GGA-PBEsol predicts that Zn substituting for Ni in Ni3N (space group P6322) (1 in 18) has an electronic density of states near the Fermi level (within about 0.4 eV) of 0.575 states/eV per atom. LDA gives Mg-site Mn in Cu2MgZn4 (space group I4/mmm) (1 of 4 replaced) an electronic density of states near the Fermi level (within about 0.4 eV) of 0.305 states/eV per atom, a spin polarization near the Fermi level of -8.01 %, a total magnetic moment per cell of 3.29 μB and a maximum local spin moment of 3.347 μB. SCAN+rVV10 gives a neutral Ge vacancy in Ti10Ge3Si3 (space group P-62m) (32-atom cell) an electronic density of states near the Fermi level (within about 0.4 eV) of 0.782 states/eV per atom. r2SCAN-L gives Hf2IrO8W (space group Cmm2) an electronic density of states near the Fermi level (within about 0.4 eV) of 0.188 states/eV per atom.